DFT results

1. Ni3Cu2Ag3Sn4 (space group P2/m): BLYP (remark: doubtful: it relaxed to a cell whose proportions differ from the given one's by over 8%) formation energy per atom 0.16 eV/atom
2. SiCO4 (space group Cc): MACE-MPA-0 (machine-learned potential) formation energy per atom -1.96 eV/atom
3. BaH3NO6Sr (space group #174): PBE+D3(BJ) formation energy per atom -1.64 eV/atom
4. LaY2LuO6 (space group Cm): MACE-MPA-0 (machine-learned potential) formation energy per atom -3.64 eV/atom